We ran r2SCAN on the pair of off-center substitutional Cl atoms on Ru sites in ruthenium in P6_3/mmc, hexagonal (96-site supercell) (remark: this method missed its lab check on indium's pairs in Cu and Ag; may include binding to the vacancy beside Cl; the two sharing one site, which wasn't tried, may be lower) and found that its binding energy of the lowest-energy configuration found (positive = attractive) is 1.209 eV.